Simulation summary

MoS2 (3 layers, stacked AbA BcB CaC), atomic planes listed from the bottom, A/B/C for anions and a/b/c for cations; rev-vdW-DF2 (remark: not checked against measurements); difference in mean electrostatic potential at the atomic sites (layer 2 minus layer 1, counted from the bottom) -53.1 mV; difference in mean electrostatic potential at the atomic sites (layer 3 minus layer 2, counted from the bottom) -71.3 mV
5-layer stack of WSe2 in AbA CaC AbA BcB CbC stacking, atomic planes listed from the bottom, A/B/C for anions and a/b/c for cations; HSE06 on r2SCAN+rVV10 geometries (remark: not checked against measurements); difference in mean electrostatic potential at the atomic sites (layer 2 minus layer 1, counted from the bottom) 51.0 mV; difference in mean electrostatic potential at the atomic sites (layer 3 minus layer 2, counted from the bottom) -44.7 mV; difference in mean electrostatic potential at the atomic sites (layer 4 minus layer 3, counted from the bottom) -45.4 mV; difference in mean electrostatic potential at the atomic sites (layer 5 minus layer 4, counted from the bottom) -8.2 mV